DFT results

DFT (r2SCAN) gives Sc at the Σ17 (410)[001] symmetric tilt grain boundary in fcc Cu (most stable site, one solute atom per 0.79 nm²) a d_min(Sc-Cu) at the Sc solute of 2.71 Å, a Bader charge of solute Sc of 1.63 e and a Voronoi volume V_V of solute Sc of 15.7 Å³.